DFT results

BiMnF6 (space group P21/m) | r²SCAN+U+rVV10 | formation enthalpy: -2.7 eV per atom